| formula | symmetry | system | theory | result |
|---|---|---|---|---|
| Zr3Tc2Ge3 | Cmcm | - | r2SCAN | volume 17.9 Å³ per atom |
| hexagonal KBiS2 (potassium bismuth sulfide) | P63/mmc, #194 | - | r2SCAN+rVV10 | formation energy -0.94 eV per atom |
| cubic Pd2InAl | Fm-3m, #225 | - | r2SCAN | formation energy -0.67 eV per atom |
| cubic ZrTi3C4 | Pm-3m, #221 | - | r2SCAN | formation energy -0.90 eV per atom |
| rhombohedral Hg3BO3 | R-3, #148 | - | HSE06 | calculated least direct gap 2.82 eV |
| RbVCl3F3 | P1 | no spin | r2SCAN+rVV10 | density 2.97 g/cm³; cohesive energy 3.87 eV/atom |
| CaY2Se4 | P2/m | - | r2SCAN+rVV10 | formation energy -2.22 eV per atom |
| NaBaOsH7 | P1 | - | r2SCAN | density 4.64 g/cm³; cohesive energy 3.21 eV/atom |
| LaOs2Si2 | I4/mmm | - | r2SCAN | magnetic moment 0.00 μB per atom |
| rhombohedral Cu2BrCl | R-3m, #166 | - | r2SCAN | magnetic moment 0.00 μB per atom |
| BaAu4In4 | I422 | - | r2SCAN | formation energy -0.44 eV per atom |
| Cs2HgS2 | Pbam | - | r2SCAN+rVV10 | formation energy -1.05 eV per atom |